First-principles data

r²SCAN+rVV10 predicts that In12Bi3Sb in P4/mmm has a reflectance trough wavelength of 480 nm and a reflectance R(λ_dip) of 78 %.